crystal & functional & remark & electronic contribution to the dielectric constant & zero-frequency dielectric constant \\
\hline
amorphous Hf80Lu20 oxynitride with 50% N & r2SCAN+rVV10 & a learned potential made the glass & 5.91 & 24.9 \\
a-Si$_{0.72}$Ca$_{0.17}$B$_{0.11}$O$_{0.56}$N$_{0.81}$ & r2SCAN+rVV10 & a learned potential made the glass & 3.31 & 8.25 \\
a-HfO$_{2}$–SiO$_{2}$–Al$_{2}$O$_{3}$ (45.2 mol% HfO$_{2}$, 41.8 mol% SiO$_{2}$, 13 mol% Al$_{2}$O$_{3}$) & r2SCAN+rVV10 & a learned potential made the glass & 3.16 & 10.1 \\
a-SnO$_{2}$-ZnO (molar ratio 53:47) & r2SCAN+rVV10 & a learned potential made the glass & 4.23 & 15.0 \\
glassy silicon zirconium magnesium oxynitride (Si$_{0.57}$Zr$_{0.22}$Mg$_{0.21}$O$_{1.659}$N$_{0.087}$) & r2SCAN+rVV10 & a learned potential made the glass & 2.97 & 8.74 \\
a-As$_{43}$S$_{57}$ (at.%) & r2SCAN+rVV10 & a learned potential made the glass & 6.20 & 8.85 \\
an amorphous solid of 50.0% C, 50.0% Si by atoms, at 2.86 g/cm³ & r2SCAN+rVV10 & a learned potential made the glass & 8.60 & 13.7 \\
a-Ga$_{2}$O$_{3}$–SiO$_{2}$–WO$_{3}$ (33.3 mol% Ga$_{2}$O$_{3}$, 40 mol% SiO$_{2}$, 26.7 mol% WO$_{3}$) & r2SCAN+rVV10 & a learned potential made the glass & 2.87 & 7.50 \\
amorphous Ti91Bi9 oxide & r2SCAN+rVV10 & a learned potential made the glass & 5.65 & 33.2 \\
a-Si$_{0.69}$Zr$_{0.24}$B$_{0.07}$O$_{0.79}$N$_{0.79}$ & r2SCAN+rVV10 & a learned potential made the glass & 3.77 & 9.92 \\
a-Si$_{0.53}$B$_{0.47}$O$_{1.18}$N$_{0.39}$ & r2SCAN+rVV10 & a learned potential made the glass; the cells have voids & 2.55 & 4.45 \\
a-In$_{2}$O$_{3}$–GeO$_{2}$–WO$_{3}$ (34.2 mol% In$_{2}$O$_{3}$, 38.9 mol% GeO$_{2}$, 26.8 mol% WO$_{3}$) & r2SCAN+rVV10 & a learned potential made the glass & 3.93 & 14.5 \\
a-Si$_{0.53}$Al$_{0.47}$O$_{1.24}$N$_{0.35}$ & r2SCAN+rVV10 & a learned potential made the glass & 2.86 & 7.30 \\
a-Ga$_{29}$Ge$_{13}$Se$_{58}$ (at.%) & r2SCAN+rVV10 & a learned potential made the glass & 7.33 & 12.2 \\
a-Ge$_{25}$Se$_{46}$S$_{29}$ (at.%) & r2SCAN+rVV10 & a learned potential made the glass & 5.46 & 7.15 \\
a-Si$_{0.78}$Al$_{0.22}$O$_{0.58}$N$_{0.87}$ & r2SCAN+rVV10 & a learned potential made the glass & 3.44 & 7.61 \\